## BaSbAsBi (Cm)
r²SCAN results
average bond length from As to its 2 closest atoms: 2.694 angstrom
average bond length from Sb to its 2 closest atoms: 2.780 angstrom

## Al4Sr6As5P3 (No. 1)
r²SCAN results
average bond length from As to its 2 closest atoms: 2.499 angstrom